Calculated properties

1. ordered Mg0.2Cd0.8Se (I-4, No. 82), V_Cd: HSE (remark: further charges may be stable) transition level ε(2+/0) measured from the VBM 0.71 eV, transition level ε(2+/0) measured down from the CBM 1.23 eV, transition level ε(0/2-) measured from the VBM 0.93 eV, transition level ε(0/2-) measured down from the CBM 1.01 eV
2. KVO3 (100) (Pbcm, No. 57), K termination above O, from the bulk band edges: r²SCAN valence band maximum below the vacuum level 5.35 eV
3. Sr2CuMnO3S (P4/nmm, No. 129), isolated Al solute atom: r²SCAN (remark: it replaces Mn) enthalpy of dissolution per solute atom at saturation 0.13 eV, ΔV -4.4 Å³ per solute atom
4. CNAS (Ca3Al3NbSi2O14), P_Si: r2SCAN with HSE06 band edges ZPL (h⁺ capture at q = 0) 4.38 eV, Franck–Condon shift for hole capture at charge 0 1.28 eV, average phonon energy for hole capture in charge state 0 68 meV, lower-bound estimate of the Huang–Rhys parameter S for hole trapping in charge state 0 18.8, classical hole capture barrier from the configuration coordinate diagram (initial charge 0) 1.87 eV, emission peak energy for radiative hole capture in charge state 0 3.10 eV
5. perovskite LaInO3, V_O, Wyck. 4c, x/a = 0.46, y/b = 0.25, z/c = 0.61: r2SCAN with HSE06 band edges (remark: further charges may be stable) emission FWHM at 300 K for hole capture in charge state +1 0.57 eV
6. moissanite-6H (SiC), C_i, in the growth environment that most promotes this defect: r2SCAN with HSE06 band edges defect formation energy at the valence band maximum (q = +4) 4.19 eV, defect formation energy at the valence band maximum (q = +3) 4.42 eV, defect formation energy at the valence band maximum (q = +1) 4.77 eV, defect formation energy at the valence band maximum (q = -1) 9.15 eV, defect formation energy at the valence band maximum (q = -2) 12.15 eV
7. Tm6UO12 (R-3, No. 148), Mg_Tm: r2SCAN with HSE06 band edges number of unpaired non-4f electrons (q = +1) 0.00, number of unpaired non-4f electrons (q = 0) 1, number of unpaired non-4f electrons (q = -1) 0.00
8. Cs3ZnH5 (I4/mcm, No. 140), V_H, Wyck. 4c, x/a = 0, y/b = 0, z/c = 0: DD-RSH-CAM (remark: further charges may be stable) transition level ε(+/0) measured from the VBM 3.11 eV, transition level ε(+/0) measured down from the CBM 2.00 eV, transition level ε(0/-) measured from the VBM 5.08 eV, transition level ε(0/-) measured down from the CBM 0.02 eV
9. Al2GeTe (110) (I-42d, No. 122), Al termination above GeTe: r2SCAN+rVV10 shift of the outer Al atoms toward the vacuum, relative to the slab midplane -0.62 angstrom
10. BiCuO2 (P21/m), Cu on Bi's site: r2SCAN+rVV10 with HSE06 band edges (remark: further charges may be stable) emission bandwidth at 300 K for electron capture by a center of charge 0 0.35 eV
11. Y4Zr3O12 (P-1, No. 2), V_Y, atomic position 2i: 0.3, 0.13, 0.61: HSE (remark: further charges may be stable) transition level ε(-/3-) measured from the VBM 1.70 eV, transition level ε(-/3-) measured down from the CBM 4.13 eV
12. wurtzite AlN (P63mc), Sn on Al's site: HSE metastable transition level ε(+/0) measured from the VBM 4.70 eV, metastable transition level ε(+/0) measured down from the CBM 0.90 eV, metastable transition level ε(0/-) measured from the VBM 4.34 eV, metastable transition level ε(0/-) measured down from the CBM 1.26 eV
13. VO2 (001) (Pbca, No. 61), O termination above O and V: r²SCAN mean tensile surface stress (τ_11 + τ_22)/2 -0.1 N/m
14. Al2Te5 (C2/m, No. 12), F_Te, 4i site at (0.41, 0, 0.12), under the growth conditions most favorable for the defect: r2SCAN+rVV10 with HSE06 band edges (remark: further charges may be stable) midgap formation energy 1.41 eV
15. parawollastonite (CaSiO3), Li_Ca, lattice site 4e (0.03, 0.12, 0.25), growth environment where the defect forms most readily: r2SCAN with HSE06 band edges (remark: further charges may be stable) defect formation energy at the valence band maximum (q = 0) 1.80 eV, defect formation energy at the valence band maximum (q = -1) 3.77 eV
16. ZnTa2N4 (100) (Fd-3m, No. 227), a half-occupied layer of Zn termination above 2 N: r²SCAN γ_surf 1.42 J m-2